{"compound": "m-HfO2", "system": "niobium–hydrogen complex (Nb_{Hf}–H_{i}), charge +1, spin 1/2, about C1 symmetry, nucleus: O with 1 Nb at 2.09 Å and 3 Hf at 2.15 to 2.25 Å, 2.09 Å from the atom with the most spin", "method": "HSE06 hybrid DFT", "isotropic ¹⁷O hyperfine coupling a [MHz]": -0.53, "axial ¹⁷O hyperfine coupling b (A∥ = a + 2b) [MHz]": -6.47, "quadrupole coupling eQVzz/h of ¹⁷O [MHz]": -1.27, "field-gradient asymmetry η": 0.80, "net spin on the atom (in its Voronoi cell) [electrons]": 0.048, "net p spin on the atom (in its PAW sphere) [electrons]": 0.018}